{"formula": "double perovskite NaLa2TaO6", "case": "(001) plane strained biaxially by -1.5%", "xc": "M06-HF", "calculated band gap [eV]": 12.72}
{"formula": "cubic MoPt3", "sg": "No. 221", "xc": "HSE", "net magnetic moment [μB per atom]": 0.56}
{"formula": "orthorhombic ScBiO4", "sg": "No. 65", "case": "(010) plane strained biaxially by +1%", "xc": "HSE", "longest distance from O to its first shell of neighbours [Å]": 2.134, "strain normal to the (010) plane [%]": -0.417}
{"formula": "tetragonal IrCoAl2", "sg": "No. 123", "case": "(001) plane strained biaxially by +2%", "xc": "MS1", "volume [Å³ per atom]": 12.7}
{"formula": "rhombohedral ordered Hf0.75Ti0.25O2", "sg": "No. 166", "case": "external pressure of 8 GPa", "xc": "GGA-PBEsol", "volume [Å³ per atom]": 9.9}
{"formula": "orthorhombic MgVO3", "sg": "No. 63", "case": "(100) in-plane biaxial strain of +2.4%, no out-of-plane cell relaxation", "xc": "GGA-PBEsol", "mean electron effective mass [electron masses]": 2.20}
{"formula": "Li2SnO3", "sg": "Cmc21", "xc": "HSE06@PBE", "calculated band gap [eV]": 3.70}
{"formula": "rhombohedral In2Ga3Al2N7", "sg": "No. 160", "xc": "PET-OMat-S (machine-learned potential)", "bulk modulus [GPa]": 153}
{"formula": "rhombohedral ordered Cd0.5Hg0.5Se0.5Te0.5", "sg": "No. 160", "xc": "PET-OMat-S+D3(BJ) (machine-learned potential)", "remark": "without LO-TO splitting", "highest zone-center phonon frequency [cm⁻¹]": 174}
{"formula": "Ca2BiI", "sg": "P4/mmm", "case": "P2/m order with 67% unlike pairs", "xc": "r²SCAN", "density [g/cm³]": 5.019, "mean distance to the nearest neighbour [Å]": 3.180}
{"formula": "rhombohedral HfOI2", "sg": "No. 160", "case": "external pressure of 1.5 GPa", "xc": "r²SCAN+D3(BJ)", "onset of strong absorption (10 per μm) [eV]": 2.962, "reflectance at 589 nm [%]": 24.39, "refractive index at 589 nm": 2.945, "extinction coefficient at 589 nm": 0.126, "refractive index at 193 nm": 2.090, "extinction coefficient at 193 nm": 1.343}
{"formula": "orthorhombic ordered K0.5Na0.5NbO3", "sg": "No. 38", "xc": "SevenNet-l3i5 (machine-learned potential)", "formation energy [eV per atom]": -2.43}
{"formula": "In3PtAu2", "sg": "P4/mmm", "xc": "PET-OMAD-S (machine-learned potential)", "volume [Å³ per atom]": 19.0}
{"formula": "tetragonal IrCu", "sg": "No. 141", "xc": "SevenNet-0 (machine-learned potential)", "formation energy [eV per atom]": 0.19}
{"formula": "triclinic C26H18Se2", "sg": "No. 2", "xc": "LDA", "remark": "doubtful", "hole mass (harmonic mean over directions) [m_e]": 4.392}
{"formula": "monoclinic In2Al4PSb5", "sg": "No. 8", "case": "(001) plane strained biaxially by -1.2%", "xc": "MACE-MPA-0 (machine-learned potential)", "volume [Å³ per atom]": 29.6}